Computed values

According to BEEF-vdW, CoIn6 (P4/mmm, #123) (under uniaxial strain of +2% in the [100] direction) has an electronic density of states near the Fermi level (within about 0.2 eV) of 0.625 states/eV per atom. According to BEEF-vdW, Co4Rh5Zn (P4/mmm) (+2% uniaxial strain along [100]) has an electronic density of states near the Fermi level (within about 0.2 eV) of 1.361 states/eV per atom, an electron spin polarization in an energy window around E_F of -10.79 % and a highest spin moment of any atom of 1.807 μB. At the LDA (VWN) level, La3Sn4Ge2 (C2/m, #12) shows an electronic density of states near the Fermi level (within about 0.2 eV) of 0.565 states/eV per atom. According to revTPSS, LiHf2Cl6 (P-31m) has an electronic density of states near the Fermi level (within about 0.2 eV) of 0.784 states/eV per atom. According to DFT-LDA, MnCo2Zn3 (Cmmm, #65) has an electronic density of states near the Fermi level (within about 0.2 eV) of 0.914 states/eV per atom, an electron spin polarization in an energy window around E_F of -55.60 % and a highest spin moment of any atom of 2.969 μB. At the DFT (PBEsol) level, HfCr2C2 (R-3m, #166) shows an electronic density of states near the Fermi level (within about 0.2 eV) of 0.810 states/eV per atom. According to r2SCAN meta-GGA, GaIn2AlN4 (P4/mmm, #123) (in the unit cell of ScIn2AlN4) has an electronic density of states near the Fermi level (within about 0.2 eV) of 0.102 states/eV per atom. According to r2SCAN meta-GGA, CaIr2Sn7 (I4/mmm, #139) has an electronic density of states near the Fermi level (within about 0.2 eV) of 0.370 states/eV per atom.